{"compound": "Bi2O2Se", "space_group": "No. 139", "system": "biaxially strained by +3% in the (100) plane, cell otherwise fixed", "method": "PET-OMat-S (machine-learned potential)", "lowest zone-center optical phonon frequency (negative if imaginary) [cm⁻¹]": -56.18}
{"compound": "TiSi", "space_group": "P63/mmc", "method": "PBEsol", "lowest zone-center optical phonon frequency (negative if imaginary) [cm⁻¹]": 176.2}
{"compound": "CrMo2Co6Zn3", "space_group": "No. 65", "system": "fixed CrMo2Ir6Zn3 cell", "method": "SevenNet-l3i5 (machine-learned potential)", "lowest zone-center optical phonon frequency (negative if imaginary) [cm⁻¹]": 39.15}
{"compound": "CdI2-type SiS2", "system": "(0001) plane strained biaxially by +1.5%", "method": "MACE-MPA-0+D3(BJ) (machine-learned potential)", "lowest zone-center optical phonon frequency (negative if imaginary) [cm⁻¹]": 223.8}
{"compound": "SnSi9", "space_group": "I-4", "method": "PET-OMAD-S (machine-learned potential)", "lowest zone-center optical phonon frequency (negative if imaginary) [cm⁻¹]": 111.7, "isotropic average of the lattice thermal conductivity tensor at 300 K [W/(m K)]": 22.79, "κph(300 K) perpendicular to the c axis [W/(m K)]": 23.34, "κL along the c axis at 300 K [W/(m K)]": 21.71, "Tr(κL)/3 at 300 K with zero isotopic mass variance [W/(m K)]": 23.94}
{"compound": "Ti5Cu", "space_group": "Cmmm", "method": "r2SCAN", "lowest zone-center optical phonon frequency (negative if imaginary) [cm⁻¹]": -101.1}
{"compound": "SrLaAu2P2", "space_group": "No. 164", "system": "uniaxial strain ∥ [11-20]: -3.6%", "method": "PET-OMAD-S (machine-learned potential)", "lowest zone-center optical phonon frequency (negative if imaginary) [cm⁻¹]": 62.60}
{"compound": "Cs2NaZnF6", "space_group": "No. 225", "method": "SevenNet-l3i5 (machine-learned potential)", "lowest zone-center optical phonon frequency (negative if imaginary) [cm⁻¹]": 61.99}
{"compound": "Cd6Te5Se", "space_group": "No. 8", "system": "(010) plane strained biaxially by +2.25%", "method": "r2SCAN", "lowest zone-center optical phonon frequency (negative if imaginary) [cm⁻¹]": 27.71}
{"compound": "Mg2Hg5S7", "space_group": "No. 160", "system": "[0001], [1-100] shear strain component = +1.5%", "method": "PET-OMAD-S (machine-learned potential)", "lowest zone-center optical phonon frequency (negative if imaginary) [cm⁻¹]": 15.00}
{"compound": "ZrTaSi", "space_group": "No. 139", "system": "[001], [100] shear strain component = +4.5%", "method": "PET-MAD-S 1.6 (machine-learned potential)", "lowest zone-center optical phonon frequency (negative if imaginary) [cm⁻¹]": 133.3}
{"compound": "LiI", "space_group": "No. 164", "method": "HSE06+D3", "lowest zone-center optical phonon frequency (negative if imaginary) [cm⁻¹]": 44.68}